According to MACE-MPA-0 (machine-learned potential), Sc4FeGa3 (P4/mmm) has an elastic constant C44 of 56.40 GPa, a Poisson's ratio (Hill average) of 0.302, a longitudinal speed of sound in a polycrystal of 5.200 km/s, a transverse speed of sound in a polycrystal of 2.771 km/s and an elastic Debye temperature of 351.7 K.
At the MACE-MPA-0+D3(BJ) (machine-learned potential) level, Cs2MgBr4 (I4/mmm, #139) shows an elastic constant C44 of 4.50 GPa, a highest zone-centre vibration of the computed cell of 204.4 cm⁻¹, a Poisson's ratio (Hill average) of 0.302, a longitudinal speed of sound in a polycrystal of 2.709 km/s, a transverse speed of sound in a polycrystal of 1.442 km/s and an elastic Debye temperature of 144.5 K.
According to MACE-MPA-0 (machine-learned potential), GaAl2N2P (P3m1, #156) has an elastic constant C44 of 30.04 GPa, a Poisson's ratio (Hill average) of 0.337 and a Vickers hardness (empirical estimate) of 7.073 GPa.
At the PET-OMat-S (machine-learned potential) level, MgLaCu2Al (I-4m2, #119) shows an elastic constant C44 of 31.75 GPa and a Poisson's ratio (Hill average) of 0.382.
According to MACE-MPA-0 (machine-learned potential), RhAl4Ge (I41/amd, #141) has an elastic constant C44 of 40.13 GPa, a Poisson's ratio (Hill average) of 0.329, a longitudinal speed of sound in a polycrystal of 5.551 km/s, a transverse speed of sound in a polycrystal of 2.805 km/s and an elastic Debye temperature of 358.4 K.
According to MACE-MPA-0 (machine-learned potential), La3AuAl3Si2 (P-62m) has an elastic constant C44 of 64.00 GPa, a Poisson's ratio (Hill average) of 0.320, a longitudinal speed of sound in a polycrystal of 4.496 km/s, a transverse speed of sound in a polycrystal of 2.314 km/s and an elastic Debye temperature of 274.8 K.
According to PET-OMat-S (machine-learned potential), BaMg2AuSi (I4mm, #107) has an elastic constant C44 of 27.56 GPa, a Poisson's ratio (Hill average) of 0.281, a longitudinal speed of sound in a polycrystal of 3.779 km/s, a transverse speed of sound in a polycrystal of 2.085 km/s and an elastic Debye temperature of 236.9 K.
According to DFT-PBEsol, RbCrVCl6 (P312, #149) has an elastic constant C44 of 7.33 GPa, a largest spin moment on one atom of 3.029 μB, a Poisson's ratio (Hill average) of 0.303, a longitudinal speed of sound in a polycrystal of 3.582 km/s, a transverse speed of sound in a polycrystal of 1.903 km/s and an elastic Debye temperature of 210.5 K.
At the DFT-PBEsol level, TaW2Mo (F-43m) shows an elastic constant C44 of 113.0 GPa, a Poisson's ratio (Hill average) of 0.305, a longitudinal speed of sound in a polycrystal of 5.215 km/s, a transverse speed of sound in a polycrystal of 2.763 km/s and an elastic Debye temperature of 365.0 K.
According to EAM (force field), Zr2TiNi (P4mm, #99) (remark: doubtful: it relaxed to a cell whose proportions differ from the given one's by over 8%) has an elastic constant C44 of 68.55 GPa, a Poisson's ratio (Hill average) of 0.344, a longitudinal speed of sound in a polycrystal of 4.932 km/s, a transverse speed of sound in a polycrystal of 2.406 km/s and an elastic Debye temperature of 306.5 K.
At the PET-MAD-S 1.6 (machine-learned potential) level, CaPtAl2 (R3m, #160) shows an elastic constant C44 of 29.93 GPa, a Poisson's ratio (Hill average) of 0.259, a longitudinal speed of sound in a polycrystal of 4.675 km/s, a transverse speed of sound in a polycrystal of 2.668 km/s and an elastic Debye temperature of 317.2 K.
At the MACE-MPA-0 (machine-learned potential) level, LaAl2C2 (P-3m1, #164) shows an elastic constant C44 of 92.78 GPa, a Poisson's ratio (Hill average) of 0.244, a longitudinal speed of sound in a polycrystal of 6.979 km/s, a transverse speed of sound in a polycrystal of 4.062 km/s and an elastic Debye temperature of 556.0 K.
At the MACE-MPA-0 (machine-learned potential) level, YAlCO (R-3m) shows an elastic constant C44 of 92.08 GPa, a Poisson's ratio (Hill average) of 0.258, a longitudinal speed of sound in a polycrystal of 7.920 km/s, a transverse speed of sound in a polycrystal of 4.525 km/s and an elastic Debye temperature of 627.5 K.
At the PET-OMat-S (machine-learned potential) level, SrAu3 (R-3m, #166) shows an elastic constant C44 of 14.86 GPa, a Poisson's ratio (Hill average) of 0.371, a longitudinal speed of sound in a polycrystal of 2.595 km/s, a transverse speed of sound in a polycrystal of 1.176 km/s and an elastic Debye temperature of 135.5 K.
According to PET-OMat-S (machine-learned potential), SrRh2Ga2 (I4/mmm, #139) has an elastic constant C44 of 36.40 GPa, a Poisson's ratio (Hill average) of 0.256, a longitudinal speed of sound in a polycrystal of 4.074 km/s, a transverse speed of sound in a polycrystal of 2.333 km/s and an elastic Debye temperature of 285.0 K.
According to PET-OMAD-S (machine-learned potential), TaSi6C7 (R3m, #160) has an elastic constant C44 of 55.12 GPa and a Poisson's ratio (Hill average) of 0.282.
At the DFT-PBEsol level, CuCdHgAlSe4 (I-4, #82) shows an elastic constant C44 of 28.95 GPa, a highest zone-centre vibration of the computed cell of 352.7 cm⁻¹, an energy of mixing from CuHg2AlSe4 and CuCd2AlSe4 in the I-4 structure of 0.388 meV/atom, a Poisson's ratio (Hill average) of 0.349, a longitudinal speed of sound in a polycrystal of 3.824 km/s and a transverse speed of sound in a polycrystal of 1.841 km/s.
According to PET-OMat-S (machine-learned potential), CsSnSb (P63mc, #186) has an elastic constant C44 of 12.75 GPa, a Poisson's ratio (Hill average) of 0.301, a longitudinal speed of sound in a polycrystal of 2.565 km/s, a transverse speed of sound in a polycrystal of 1.368 km/s and an elastic Debye temperature of 129.9 K.
According to PET-OMAD-S (machine-learned potential), SrLa2Cu6 (P6/mmm) (remark: doubtful: it relaxed to a cell whose proportions differ from the given one's by over 8%) has an elastic constant C44 of 18.03 GPa, a Poisson's ratio (Hill average) of 0.364, a longitudinal speed of sound in a polycrystal of 3.474 km/s, a transverse speed of sound in a polycrystal of 1.604 km/s and an elastic Debye temperature of 198.5 K.
According to SevenNet-0 (machine-learned potential), Ba3SiGe2O9 (R-3m, #166) has an elastic constant C44 of 45.27 GPa, a highest zone-centre vibration of the computed cell of 677.3 cm⁻¹, an energy of mixing from BaSiO3 and BaGeO3 in the R-3m structure of -16.11 meV/atom, a Poisson's ratio (Hill average) of 0.273, a longitudinal speed of sound in a polycrystal of 5.668 km/s and a transverse speed of sound in a polycrystal of 3.168 km/s.
According to PET-OMAD-S (machine-learned potential), NbMo8 (I4/mmm, #139) has an elastic constant C44 of 69.65 GPa, a Poisson's ratio (Hill average) of 0.342, a longitudinal speed of sound in a polycrystal of 5.961 km/s, a transverse speed of sound in a polycrystal of 2.924 km/s and an elastic Debye temperature of 391.7 K.
At the PET-OMat-S (machine-learned potential) level, RuCo2Ni (R3m) shows an elastic constant C44 of 94.45 GPa, a Poisson's ratio (Hill average) of 0.278, a longitudinal speed of sound in a polycrystal of 5.942 km/s, a transverse speed of sound in a polycrystal of 3.294 km/s and an elastic Debye temperature of 480.0 K.
According to MACE-MPA-0 (machine-learned potential), MgHg2Zn2Se5 (I-4m2) has an elastic constant C44 of 24.79 GPa, a Poisson's ratio (Hill average) of 0.335, a longitudinal speed of sound in a polycrystal of 3.455 km/s, a transverse speed of sound in a polycrystal of 1.722 km/s and an elastic Debye temperature of 191.4 K.
According to PET-MAD-S 1.6 (machine-learned potential), HfSnS2 (R-3m, #166) has an elastic constant C44 of 9.10 GPa and a Poisson's ratio (Hill average) of 0.293.